When intermetallic Cu2Al3 in P-3m1, #164 is calculated with GGA-PBEsol, the volume per atom is 14.5 Å³ per atom.
When BiPSe3 in P2_1/m, #11 (fixed BiAsSe3 cell) is calculated with PBEsol+D3(BJ), the computed band gap is 0.31 eV.
We ran GGA-PBEsol on the gallium vanadium oxide GaVO4 in C2/m, #12 (remark: doubtful) and found that its CBM effective mass is 1.64 m₀.
We ran rVV10+SOC on MgSnSTe in Amm2, #38 and found that its computed band gap is 0.00 eV.
We ran GGA-PBEsol on the cadmium tantalum nitride Cd2TaN3 in C2/m, #12 (uniaxially strained by +2.4% along [100]) (remark: doubtful) and found that its CBM effective mass is 0.28 m₀.
When CdZn4Se2Te3 in C2/m, #12 (external pressure of 1.5 GPa) is calculated with GGA-PBEsol, the volume per atom is 21.5 Å³ per atom.
We ran GGA-PBEsol on Co in R-3m, #166 and found that its polycrystalline longitudinal elastic wave velocity v_l is 6.490 km/s, its v_t (polycrystal) is 3.470 km/s and its elastic-constant Debye temperature T_D is 528.6 K. Measurements on Co (P63/mmc) find a transverse speed of sound of 3000 m/s and a Debye temperature of 445 K (low-temperature value). Measurements on Co (hcp, P63/mmc) find a longitudinal speed of sound of 5730 m/s (293 K).
We ran r²SCAN on intermetallic Ru2CoPt4Ag in P4/mmm, #123 and found that its ρ is 16.12 g/cm3, its average nearest-neighbour interatomic distance is 2.708 Å, its unit-cell edge length a is 3.898 Å, its c-axis length is 7.789 Å and its ⟨d_NN⟩ (Ag site, 12-fold coordination) is 2.798 Å.
When intermetallic Mn2CdGa in P4/mmm, #123 is calculated with GGA-PBEsol, the net magnetization is 1.40 μB/atom.
When Li2ZnBr2I2 in P1, #1 is calculated with GGA-PBEsol, the E_form is -1.24 eV atom⁻¹.
When In5AlAs2P4 in P1, #1 (+0.5% (010) biaxial strain) is calculated with HSE, the computed band gap is 1.45 eV.
When Rb5CuO2Te in P4/mmm is calculated with SevenNet-0 (machine-learned potential), the isotropic shear modulus μ (Hill approximation) is 8.97 GPa, the VRH Young's modulus is 23.57 GPa, the C11 is 32.31 GPa, the C12 is 11.43 GPa, the C13 is 15.32 GPa and the C33 is 44.01 GPa.